DFT results

When the band of the torsion of OH bonded to Hf (one mode per cell) at the reacting site before the step O-Hf(C5H5)(NMe2)(OH)* + H2O → O-Hf(C5H5)(OH)2* + HNMe2 (earlier: HfCp(NMe2)3 binds at O-H and loses NMe2 as HNMe2, then H2O replaces the grafted group's NMe2 with OH, releasing HNMe2) on α-cristobalite SiO2(101) with a single-silanol density of 4.9 nm⁻² (supercell cross-section 1.6 nm²) is calculated with DFT-PBEsol (remark: not checked against measurements; less sure, as it couples to atoms that were held), the IR band intensity per simulation cell (electric field along the surface normal) is 15 km/mol.